crystal	symmetry	theory	computed band gap E_g [eV]
rhombohedral LaAlF6	R-3m	HSE06 hybrid DFT	8.68